| Formula | Space group | Theory | Shear modulus [GPa] | Young's modulus [GPa] |
|---|---|---|---|---|
| ZrTiN₂ | P6₃/mmc, #194 | r2SCAN meta-GGA | 169 | 418 |
| KNa₃Pb₄Te₂Se₄ | R3̄m, #166 | r2SCAN+rVV10 | 15 | 39 |
| CoMnN₂ | I4̄2d, #122 | r2SCAN meta-GGA | 59 | 157 |
| AuReN₂ | P6₃/mmc, #194 | r2SCAN meta-GGA | 114 | 300 |
| Cu₆PtO₈ | C2/m, #12 | r2SCAN meta-GGA | 29 | 78 |
| LaAsS | Pnma, #62 | r2SCAN+rVV10 | 46 | 115 |
| CsZnAmSe2S | Cmcm | r2SCAN meta-GGA | 17 | 42 |
| CsTa₁₆C₈P₄Se₈ | P6̄m2, #187 | r2SCAN meta-GGA | 30 | 77 |
| ScReC₂ | R3m, #160 | r2SCAN meta-GGA | 193 | 471 |
| SrCa₃Mn₈O₁₆ | Pmn2₁, #31 | r2SCAN+U | 73 | 186 |
| Ra₂P₂S₆ | P2₁/c, #14 | r2SCAN meta-GGA | 13 | 32 |
| In₃GaO₆ | Pna2₁, #33 | r2SCAN meta-GGA | 56 | 149 |